Within HSE06 ΔSCF on r²SCAN+rVV10 geometries, a C atom (in a molecule with no bond to the surface; bonded to H and 2 C) of intact adsorbed hexafluoroacetylacetone (enol) on amorphous SiO$_{2}$ with 4.1 Si-CH$_{3}$ groups/nm² (coverage 0.69 per nm²) (remark: not checked against measurements; one small patch, and a learned potential made the glass; at best metastable, as a reacted form is lower) is found to have a C 1s CLS (ref. C bonded to H and 2 C in Hhfac gas) of -1.30 eV. A C atom (bonded to 2 H, O and C) of intact adsorbed EtOH on clean m-HfO$_{2}$($\bar{1}$11) (coverage 0.76 per nm²) was studied in PBEsol ΔSCF on r²SCAN+rVV10 geometries (remark: not checked against measurements), where its core-level C 1s binding-energy shift (relative to C bonded to 2 H, O and C in gaseous EtOH) equals -0.52 eV. Within PBEsol ΔSCF on r²SCAN+rVV10 geometries, a C atom (in C6H7; bonded to 3 C, and to Ru of the surface) of reacted Pt(MeCp)Me3 (split into C2H6Pt (on Ru), C6H7 (on Ru) and CH3 (on Ru)) on bare Ru(0001) (coverage 0.99 per nm²) (remark: not checked against measurements; other products may be lower) is found to have a core-level C 1s binding-energy shift (relative to C bonded to 3 C and Pt in gaseous Pt(MeCp)Me3, after adding the adsorbate-free surface's work function) of -1.18 eV. Within RPBE ΔSCF on r²SCAN+rVV10 geometries, a C atom (bonded to 3 H and C) of intact adsorbed BuOH on clean Mo(110) (coverage 0.89 per nm²) (remark: not checked against measurements; the hole is probably overscreened in this small cell) is found to have a core-level C 1s binding-energy shift (relative to C bonded to 3 H and C in gaseous BuOH, after adding the adsorbate-free surface's work function) of -1.07 eV. Within r²SCAN ΔSCF on r²SCAN+rVV10 geometries, a C atom (bonded to O and 2 C; one of 2 alike) of intact adsorbed acetylacetone (enol) on a-Al$_{2}$O$_{3}$ (7.2 F/nm²) (coverage 0.90 per nm²) (remark: not checked against measurements; one small patch, and a learned potential made the glass; the surface is metastable, as it has a lower form; less sure, as electrons probably drifted into a level that the hole pulls down) is found to have a ΔBE(C 1s) vs. C bound to O and 2 C in Hacac(g), with bonds of 1.25, 1.43 and 1.50 Å to heavy atoms of 1.07 eV and a final-state (screening) part of the C 1s shift (relative to C bonded to O and 2 C in gaseous Hacac, 1.25, 1.43 and 1.50 Å from its heavy neighbours) of -0.99 eV.